Calculated properties

formula	space group	case	functional	remark	result
Si(001)-(2×1):H surface (termination intact outside the sites involved)	-	band of the symmetric B-Cl stretch of Cl bonded to B (mixed with the motion of the slab's own bonds; Si-B stretch of B bonded to two Cl and Si; one mode per cell) at the reacting site after the step BCl3(g) → BCl2* + Cl* (at the two atoms of one dimer (bare Si and bare Si)), 2.4 nm² surface cell	rev-vdW-DF2	the product may have lower forms	harmonic normal-mode frequency 438 cm^-1
α-cristobalite SiO2(101) with 4.9 single silanols per nm²	-	band of the rock of NH2 bonded to Mo (one mode per cell) at the reacting site after the step O-MoCl4* + NH3 → O-MoCl3(NH2)* + HCl (earlier: MoCl5 binds at O-H and loses Cl as HCl), 1.6 nm² cell	DFT-PBEsol	such values missed their lab check in r2SCAN+rVV10; the product may have lower forms	harmonic normal-mode frequency 723 cm^-1
hydroxylated α-Al2O3(0001), with 15.3 bridging OH per nm²	-	band of the O-H stretch of hydrogen-bonded OH bonded to two Al (one mode per cell) at the reacting site before the step O-H* + SiMe3Cl → O-SiMe3* + HCl, 1.4 nm² cell	rev-vdW-DF2	such values missed their lab check in r2SCAN+rVV10	harmonic normal-mode frequency 3429 cm^-1
(0001) facet of hexagonal wurtzite ZnO hydroxylated to 5.6 bridging OH sites per nm²	-	band of the Zn-O stretch of O bonded to Mo and Zn (mixed with the skeletal bend at Mo bonded to Cl and four O; one mode per cell) at the reacting site after the step O-H* + MoO2Cl2 → O-MoO2Cl* + HCl, 1.1 nm² surface cell	rev-vdW-DF2	such values missed their lab check in r2SCAN+rVV10; the slab has an unscreened polarization field; the product may have lower forms	harmonic normal-mode frequency 413 cm^-1
baddeleyite-type hafnium dioxide	-	Si at the Hf position (Si_Hf), charge 0, C1 symmetry, local vibrational mode: the 2nd highest of 2, mainly a stretch of O-Si	HSE06 at r²SCAN's lattice	its lab check passed, but had no case like this; may lie within the host's longitudinal optical band	mode frequency (harmonic) 864 cm^-1
4H-carborundum	P6₃mc, No. 186	antisite Si on the C sublattice paired with an interstitial O atom (Si_C–Oᵢ), 4H polytype, charge 0, C1 symmetry, local vibrational mode: the 3rd highest of 3 found about its light atoms, an asymmetric Si-Si-Si stretch, in a phonon gap	DFT-r2SCAN	its lab check passed, but had no case like this; the structure changed as it relaxed	mode frequency (harmonic) 672 cm^-1; ω_harm (¹⁶O→¹⁸O at defect O) 668 cm^-1; harmonic wavenumber for ²⁸Si → ³⁰Si isotopic substitution at the Si atom of the defect 665 cm^-1
Si₀.₅Ge₀.₅(100)-(2×1) with the single dangling bond of every dimer atom passivated by H	-	band of the bend of GeH bonded to two Ge and Si (2 modes per cell) at the reacting site before the step Si-H* + Hf(NMe2)4 → Si-Hf(NMe2)3* + HNMe2, 1.2 nm² surface cell	r²SCAN+rVV10	one random arrangement of the alloy	harmonic band position averaged over modes with intensities as weights 556 cm^-1; ω_harm (D in place of H) 398 cm^-1
β-trisilicon tetranitride	P6₃/m, No. 176	antisite Si on the N sublattice paired with Ti at the Si position (Si_N–Ti_Si), charge +3, Cs symmetry, local vibrational mode: the 3rd highest of 4, mostly of atoms other than the defect's Si, in a phonon gap	HSE06 at r²SCAN's lattice	its lab check passed, but had no case like this	mode frequency (harmonic) 800 cm^-1
bixbyite indium sesquioxide	-	Al at the In position paired with C at the O position (Al_In–C_O), charge +4, C1 symmetry, local vibrational mode: the 6th highest of 7 found about its light atoms, mostly of atoms other than the defect's C and Al	DFT-r2SCAN	its lab check passed, but had no case like this; further local modes may be missing	mode frequency (harmonic) 684 cm^-1
gaseous CrO(OH)⁻	-	quintet, anion of: hydroxooxochromium	ωB97X-D3(BJ)	-	mode 1 harmonic frequency (6 modes sorted low to high) 153 cm^-1; mode 2 harmonic frequency (6 modes sorted low to high) 292 cm^-1; mode 3 harmonic frequency (6 modes sorted low to high) 559 cm^-1; mode 4 harmonic frequency (6 modes sorted low to high) 580 cm^-1; mode 5 harmonic frequency (6 modes sorted low to high) 875 cm^-1; mode 6 harmonic frequency (6 modes sorted low to high) 3888 cm^-1
GaAs(100)-(2×2), ending in As dimers with one H each	-	band of the As-H stretch of AsH bonded to As and two Ga (4 modes per cell), 1.3 nm² cell	r²SCAN+rVV10	-	harmonic band position averaged over modes with intensities as weights 2177 cm^-1; anharmonic frequency (Morse estimate) 2096 cm^-1; ω_harm (D in place of H) 1550 cm^-1